r²SCAN with HSE06 band edges run on antifluorite Mg2Ge (space group Fm-3m), Ga on Ge's site, in the growth that favours it most finished: formation energy with the Fermi level at midgap = 0.30 eV
r²SCAN+rVV10 run on InAlSeS2 (space group Cmc2_1) finished: layer thickness z_max − z_min from atomic coordinates = 7.39 Å, center-to-center distance between adjacent layers in the bulk = 9.79 Å, shortest interlayer contact = 3.88 Å
hybrid DFT (HSE06) run on GdY15O24 (space group C2), (110) surface, ending in YO2 over O, from the bulk band edges finished: valence band maximum below the vacuum level = 5.9 eV
DFT (r2SCAN) run on (1 1 1)-oriented Li3Au surface (space group Fm-3m), terminated by half a plane of Li over Li and Au finished: azimuthally averaged tensile surface stress = 0.7 N/m
DFT (r2SCAN) run on (1 0 0)-oriented AgV3O8 surface (space group P2_1/m), terminated by O over V, from the bulk band edges finished: valence band maximum below the vacuum level = 6.5 eV
r²SCAN+rVV10 run on In0.125Sb1.875S3 (space group Pnma), random alloy finished: average nearest-neighbor distance d(Sb–S) = 2.66 Å, average nearest-neighbor distance d(In–S) = 2.59 Å
DFT (r2SCAN) run on CoNi2 (space group Immm), (011) surface, ending in half a plane of Co over Ni finished: work function = 4.5 eV
r²SCAN+U+rVV10 run on Bi2CoO3(SO4) (space group Pbcm), (0 1 0) slab, terminated by BiO over 2 O, from the bulk band edges finished: valence band maximum below the vacuum level = 5.4 eV